compound	symmetry	case	theory	donor transition level of the dopant below the conduction-band minimum [eV]	trap depth of the deepest defect level, relative to the nearest band edge [eV]
monoclinic K2ThTe3	C2/m	Te-site I (I(Te))	r2SCAN, against HSE06's band edges	0.46	0.46